Calculated properties

| Crystal | Symmetry | Case | Functional | Mean atomic volume [Å^3/atom] |
|---|---|---|---|---|
| Cu2C4N2H4IBr | P1 | - | HSE06+D3 | 14.8 |
| ordered Mg0.4Hg0.2Zn0.4S | I-4m2 | at 1.5 GPa | r²SCAN+rVV10 | 21.3 |